compound & space group & theory & states at the Fermi level per eV per atom of its element (Ti 3d) & states at the Fermi level per eV per atom of its element (Ni 3d) & states at the Fermi level per eV per atom of its element (Ga 4s) & states at the Fermi level per eV per atom of its element (Ga 4p) \\
\hline
Ti6Ni7Ga16 & Fm-3m & r2SCAN & 0.80 & 0.32 & 0.019 & 0.080 \\